1. AgAuAl2S4 (space group P3m1), 2 + 2 superlattice: PET-OMat-S (machine-learned potential) heat of formation -0.62 eV per atom
2. zinc carbide Zn2C3 (space group C2/m): DFT (PBEsol) heat of formation 0.65 eV per atom